First-principles data

Q: What does r2SCAN+rVV10 give for a surface Si atom (bonded to 2 Si and Ge, and to Al of the adsorbate; 0.1 Å below the adsorbate-free surface's top heavy atom) beside the adsorbed product of the step Si-H* + AlCl3 → Si-AlCl2* + HCl on hydrogen-passivated Si0.5Ge0.5(100)-2×1 surface (one H on each dimer atom) (adsorbate coverage of 0.82 per nm²) (remark: one random arrangement of the alloy; the product may have lower forms)?
A: The interatomic distance between bonded Si atoms is 2.36 Å, the r(Si-Ge) is 2.46 Å and the r(Si_surf–Al_ads) is 2.40 Å.